Simulation summary

Task: estimate the r2SCAN result for Fe2Ni3 [C2/m].
Answer: density 8.65 g/cm³, energy above competing phases 41 meV/atom, cohesive energy 4.72 eV/atom and states at Fermi level 0.66 per eV per atom

Task: estimate the r2SCAN result for a neutral platinum monovacancy in L12 Pt3Cd.
Answer: change of the net moment by a vacancy 0.00 μB

Task: estimate the r²SCAN+rVV10, without spin-orbit coupling, averaged at 300 K, over all directions result for NaLi5MgTe4 [Cmcm].
Answer: mean hole mass 1.07 mₑ

Q: What does r2SCAN give for Al4W3N8 [P63/mmc]?
A: The density is 9.12 g/cm³, the energy above competing phases is 305 meV/atom and the cohesive energy is 5.95 eV/atom.

Task: estimate the vdW-DF-cx result for BSe [R-3m].
Answer: density 4.63 g/cm³ and energy above competing phases 13 meV/atom

Task: estimate the HSE06 result for GaMoTe2S [R3m].
Answer: computed band gap 1.38 eV

Task: estimate the PBEsol result for the (331) surface of purple plague (AuAl2) [Fm-3m].
Answer: work function 4.47 eV

Task: estimate the r2SCAN result for RbNa2Cu3P2 [R-3m].
Answer: net magnetic moment 0.00 μB/atom

Task: estimate the r²SCAN+rVV10 result for CaY5Si6Te18 [P1].
Answer: density 4.98 g/cm³, energy above competing phases 34 meV/atom, cohesive energy 4.13 eV/atom and states at Fermi level 0.38 per eV per atom

Q: What does r2SCAN give for Li8Ca5MgSi4N12 [P2/m]?
A: The formation energy is -1.14 eV/atom.

Task: estimate the HSE06 result for CaAu2Te2 [I41/amd].
Answer: computed band gap 1.83 eV

As measured, CaB6 (Pm-3m) has a formation enthalpy of -28.6 kcal/mol, or -0.177 eV/atom (298 K).
Task: estimate the r2SCAN result for calcium boride [Pm-3m].
Answer: formation energy -0.48 eV/atom